| compound | case | functional | result |
|---|---|---|---|
| gaseous BrO2⁻ | singlet, anion of: bromine dioxide | ωB97X-D3(BJ) | ZPE correction 0.115 eV |
| gaseous SiI(OMe) | name: iodo(methoxo)silicon | ωB97X-D3(BJ) | ZPE correction 1.192 eV; lowest vibrational frequency in the harmonic approximation 45 cm-1; highest normal-mode frequency (harmonic) 3156 cm-1 |
| gaseous GeCl2(OH)⁺ | singlet, cation of: dichloro(hydroxo)germanium | ωB97X-D3(BJ) | ZPE correction 0.469 eV; lowest vibrational frequency in the harmonic approximation 147 cm-1; highest normal-mode frequency (harmonic) 3792 cm-1 |
| gaseous SiH(NH2) | name: amidohydridosilicon | ωB97X-D3(BJ) | ZPE correction 0.919 eV; lowest vibrational frequency in the harmonic approximation 585 cm-1; highest normal-mode frequency (harmonic) 3695 cm-1 |
| gaseous (SiH3)2O | name: disiloxane | ωB97X-D3(BJ) | ZPE correction 1.507 eV |
| gaseous BiMe | name: methylbismuth | ωB97X-D3(BJ) | ZPE correction 0.960 eV; lowest vibrational frequency in the harmonic approximation 499 cm-1; highest normal-mode frequency (harmonic) 3170 cm-1 |
| gaseous GaF2⁻ | singlet, anion of: gallium difluoride | ωB97X-D3(BJ) | ZPE correction 0.073 eV |
| gaseous IrCp(CO)(NMe3)⁺ | doublet, cation of: carbonyl(cyclopentadienyl)(trimethylamine)iridium | ωB97X-D3(BJ) | ZPE correction 5.966 eV |